Simulation summary

crystal; system; method; remark; result
amorphous In-Ga-Zn oxide (In:Ga:Zn = 4:1:1); "O atom (bonded to 1 In and 2 Zn; 3.85 Å from the defect) at an O vacancy (charge +2; the missing O was bonded to 2 In and 2 Zn; nearest metals In at 2.0 Å, Zn at 2.4 Å, In at 2.7 Å, Zn at 2.8 Å and In at 3.4 Å)"; LAK on r2SCAN geometries; "such values missed their lab check; a learned potential made the glass; includes a lasting rearrangement of the glass"; quadrupole coupling C_Q of ¹⁷O 4.10 MHz
gaseous Si(OCH3)3(CHCH2CH3); -; ωB97M-V//ωB97X-D3(BJ); -; ground-state spin multiplicity 2